DFT results

Compound; Theory; Interface energy [J/m²]
CdSe (0001) contacted by V; r2SCAN; 0.0447